Calculated properties

SiP₂O₆F₂ in P3̄, trigonal; PBE0; theoretical smallest direct gap: 9.501 eV
LuTiNO2 in Imma; HSE06; theoretical smallest direct gap: 1.368 eV; 50th-percentile optical transition energy: 6.239 eV
C2H8ClN5O in P-1, -1.5% uniaxial strain along [001]; rVV10; theoretical smallest direct gap: 4.298 eV
NaMgSb in P4/nmm, +2% uniaxial strain along [110]; LDA; theoretical smallest direct gap: 1.149 eV
RbLiCdSe₂ in I4̄m2, tetragonal; r²SCAN; theoretical smallest direct gap: 2.037 eV
Ag₂SiSeTe₂ in Cmc2₁, orthorhombic, under biaxial strain of -0.8% in the (100) plane; r²SCAN; theoretical smallest direct gap: 1.013 eV
3R-molybdenum disulfide in R3m, rhombohedral, shear strain of +4.5% between the [112̄0] and [0001] directions; r²SCAN+rVV10; theoretical smallest direct gap: 1.784 eV
Al₂B₄N₃As₃ in Amm2, orthorhombic; HSE06+D3(BJ); theoretical smallest direct gap: 1.450 eV